Calculated properties

Q: What does r2SCAN+rVV10 give for Hf<sub>0.5</sub>Zr<sub>0.5</sub>O<sub>2</sub>, tetragonal, S.G. P42/nmc (epitaxially strained to the (101) plane of the polar phase at +3% biaxial strain, in its own lowest-energy orientation, single Hf<sub>16</sub>Zr<sub>16</sub>O<sub>64</sub> SQS) (remark: the tetragonal cell is distorted, and is tetragonal only on average)?
A: The d<sub>mean</sub>(Zr), bond length is 2.146 Å and the d<sub>mean</sub>(O), bond length is 2.139 Å.